An O atom (neighbours Ga at 1.82 Å (which has 4 O), Ga at 1.84 Å (5 O), Zn at 2.10 Å (4 O)) in glassy InGaZnO4 (quenched structure 2, no defects, broadening of 1 eV, energy axis shifted so the ZnO peak matches experiment) was studied in LAK with a full core hole on r2SCAN geometries (remark: not checked against measurements; a learned potential made the glass), where its absolute height of the 1st of 3 peaks in the oxygen K-edge absorption spectrum equals 1.34 Mb, its absolute height of the 2nd of 3 peaks in the oxygen K-edge absorption spectrum equals 0.66 Mb and its oxygen K-edge X-ray absorption cross section at peak 3 of 3 equals 0.47 Mb.